lithium cobalt chromium oxide (Li₂CoCrO₄) [C2/m], under uniaxial strain of +1% in the [001] direction
functional: PET-OMat-S (machine-learned potential)
average volume per atom: 8.7 A^3/atom